Formula & Space group & Functional & Remark & Result \\
\hline
Br5 Ca1 Cl1 Re1 & P1, No. 1 & rVV10 & not the ground state; doubtful & reciprocal of the direction-averaged inverse hole effective mass 2.083 m0 \\
ordered GaP$_{0.25}$As$_{0.5}$Sb$_{0.25}$ & P-4m2, No. 115 & MS1 & - & reciprocal of the direction-averaged inverse hole effective mass 0.097 m0 \\
Hg2Cd2SeTe3 & Amm2 & TASK & - & reciprocal of the direction-averaged inverse hole effective mass 0.144 m0 \\
ordered CdS$_{0.25}$Se$_{0.5}$Te$_{0.25}$ & I-4, No. 82 & DFT-r2SCAN & - & reciprocal of the direction-averaged inverse hole effective mass 0.249 m0; G$_{Hill}$ 15.24 GPa; modulus of elasticity (Hill average) 41.52 GPa; single-crystal elastic constant C11 62.21 GPa; single-crystal elastic constant C12 44.51 GPa; single-crystal elastic constant C13 44.42 GPa \\
Ca5 O6 Sr1 & C2/m, No. 12 & r²SCAN+rVV10 & - & reciprocal of the direction-averaged inverse hole effective mass 0.877 m0 \\
Cu1 Na2 P1 S4 & I-42m, No. 121 & DFT-r2SCAN & doubtful & reciprocal of the direction-averaged inverse hole effective mass 1.510 m0 \\
Be1 Hg2 S1 Te2 & P3m1, No. 156 & rMGGAC & - & reciprocal of the direction-averaged inverse hole effective mass 0.232 m0 \\
NaCa2AsO & P4/mmm & mBJ & - & reciprocal of the direction-averaged inverse hole effective mass 0.312 m0 \\